First-principles data

formula, symmetry, system, method, remark, result
wurtzite AlN, "P6_3mc, #186", "O_N–O_N, charge 0, C1 symmetry, atom: the defect's O with the shorter distance to its nearest Al, with 3 Al as neighbours", RPBE at r²SCAN's lattice, -, Einstein frequency along the stiffest axis (all other atoms fixed) 614 cm^-1
C-type Sc2O3, -, "Zr_Sc–H_i, charge 0, C1 symmetry, atom: the defect's H, with 1 Zr, 3 Sc and 6 O as neighbours", r2SCAN, -, Einstein frequency along the stiffest axis (all other atoms fixed) 1397 cm^-1; second-highest vibrational wavenumber from the single-atom partial Hessian (all other atoms frozen) 1261 cm^-1; Einstein wavenumber along the softest principal axis (all other atoms fixed) 831 cm^-1
corundum (Al2O3), -, "N_O–Y_Al, charge +1, C1 symmetry, atom: the defect's N, with 1 O, 3 Al and 1 Y as neighbours", RPBE at r²SCAN's lattice, -, Einstein frequency along the stiffest axis (all other atoms fixed) 733 cm^-1
cassiterite (SnO2), -, "Al_Sn–N_O, charge +4, C1 symmetry, atom: the defect's Al, with 4 O as neighbours", r2SCAN, "the defect has a further local mode, which wasn't calculated", Einstein frequency along the stiffest axis (all other atoms fixed) 601 cm^-1; second-highest vibrational wavenumber from the single-atom partial Hessian (all other atoms frozen) 538 cm^-1; Einstein wavenumber along the softest principal axis (all other atoms fixed) 382 cm^-1